{"formula": "Al grain-boundary diffusion in the (112̄4)[11̄00] symmetric tilt GB of HCP Ru", "xc": "GGA-PBEsol", "remark": "the same calculation in r2SCAN missed its lab check", "E_segr vs the solute in its ground-state site in bulk Ru (<0 = bound) [eV]": -0.60}